Calculated properties

a-InGaZnO4, O atom (bonded to 1 In, 1 Ga and 2 Zn; 3.72 Å from the defect) at interstitial H (charge -1; as H on metal; nearest metals Ga at 1.6 Å, Ga at 2.6 Å, In at 2.7 Å, Zn at 2.9 Å and Ga at 3.0 Å) by HSE06 on r2SCAN geometries (remark: such values missed their lab check; a learned potential made the glass; usually not the lowest form at this charge) -> C_Q(¹⁷O) 1.42 MHz